| crystal | space group | case | experiment | functional | remark | result |
|---|---|---|---|---|---|---|
| tetragonal ZrMoN | P4/nmm | - | - | r²SCAN+SOC | - | heat of formation -1.28 eV per atom |
| monoclinic K$_2$CdGeS$_4$ | C2 | - | - | PET-OMAD-S+D3(BJ) (machine-learned potential) | without LO-TO splitting | highest Γ-point phonon frequency 385 cm⁻¹ |
| triclinic Rh$_2$Cl$_2$I$_3$Br | P1 | - | - | rVV10 | - | K$_0$ 23 GPa |
| rocksalt KF | - | biaxially strained by +1.6% in the (111) plane | unstrained KF (rock salt, Fm-3m): band gap 10.8 eV (mostly low-temperature values) | hybrid DFT (HSE06) | - | calculated energy gap 7.97 eV |
| trigonal AcF$_2$I | P$\bar{3}$m1 | -1.6% uniaxial strain parallel to [1$\bar{1}$00] | - | HSE06+D3(BJ) | - | lowest zone-centre optic mode frequency (negative when imaginary) 35.89 cm⁻¹ |
| ZrPd2Zn | P63/mmc | - | - | optB86b-vdW | - | electronic density of states near the Fermi level (within about 0.2 eV) 0.546 states/eV per atom |
| EuGe2-type BaSi$_2$ | - | +3.6% shear deformation between [0001] and [1$\bar{1}$00] | - | DFT (r2SCAN) | - | lowest zone-centre optic mode frequency (negative when imaginary) 123.0 cm⁻¹; electron-phonon coupling constant λ 0.353; electron mean free path at 300 K 8.979 nm |
| tetragonal Sr$_2$CuO$_2$Se | P4/mmm | - | - | DFT (PBEsol) | - | volume 17.3 Å^3/atom |
| Ti2ZrVGe2 | P-4m2 | - | - | DFT (r2SCAN) | - | lowest zone-centre optic mode frequency (negative when imaginary) 111.7 cm⁻¹ |
| tetragonal FePd$_3$ | I4/mmm | - | FePd3 (AuCu3 type, Pm-3m): ordered moment 2.73 μB (for Fe, literature value, atomic order possibly incomplete) | hybrid DFT (HSE06) | - | electronic density of states near the Fermi level (within about 0.2 eV) 0.335 states/eV per atom; degree of spin polarisation around E$_F$ -27.57 %; maximum local spin moment 3.779 μ_B |
| cubic ScIr$_2$Ga | Fm$\bar{3}$m | - | - | DFT (LDA) | - | volume 14.5 Å^3/atom |
| rhombohedral In$_3$Al$_2$NSb$_4$ | R3m | - | - | PET-OMAD-S (machine-learned potential) | - | C$_{44}$ 16.54 GPa; polycrystalline Poisson's ratio ν (Hill average) 0.361; longitudinal sound speed in the polycrystalline material 3.631 km/s; S-wave velocity of the polycrystalline material 1.694 km/s; θ$_D$ from the mean sound velocity 186.9 K |
| BaCa2P2 | P-3m1 | - | - | DFT (PBEsol) | without LO-TO splitting | highest Γ-point phonon frequency 247 cm⁻¹ |
| orthorhombic KLiCu$_2$Br$_4$ | I222 | +1% uniaxial strain parallel to [010] | - | hybrid DFT (HSE06) | - | calculated min. direct gap 4.297 eV |
| orthorhombic KNaC$_2$N$_2$ | Pmc2$_1$ | - | - | DFT (PBEsol) | - | highest phonon frequency at q = 0 for the cell used in the calculation 2113 cm⁻¹ |
| tetragonal PbB$_2$S$_4$ | I422 | - | - | CAM-B3LYP | - | calculated energy gap 5.96 eV |
| rhombohedral TiSn$_3$S$_8$ | R$\bar{3}$m | - | - | GAM | - | conduction-band effective mass 0.77 m₀ |
| tetragonal In$_2$GaAl$_2$Sb$_5$ | I$\bar{4}$m2 | - | - | r²SCAN+D3(BJ) | - | calculated energy gap 0.77 eV |
| TiTaMnNi | F-43m | - | - | AM05 | - | heat of formation -0.25 eV per atom |
| orthorhombic ZrNb$_5$ | Cmmm | pressure: 7.5 GPa | - | DFT (r2SCAN) | without LO-TO splitting | highest Γ-point phonon frequency 221 cm⁻¹ |
| monoclinic HfTiGe$_2$Si$_2$ | C2 | - | - | AM05 | doubtful: it includes the strain energy of another functional's geometry | heat of formation -0.57 eV per atom |
| tetragonal Ir$_2$InPb | P4/mmm | - | - | hybrid DFT (HSE06) | - | electronic density of states near the Fermi level (within about 0.2 eV) 0.254 states/eV per atom; ⟨v$_F$⟩ 9.267 10⁵ m/s; shear modulus (VRH average) 35.70 GPa; VRH Young's modulus 100.3 GPa; C$_{11}$ 299.1 GPa; C$_{12}$ 82.04 GPa |
| ScRhCu2 | P4/mmm | - | - | hybrid DFT (HSE06) | - | K$_0$ 139 GPa |
| Pb2CdSnSe4 | R3m | - | - | WC | - | calculated min. direct gap 0.225 eV |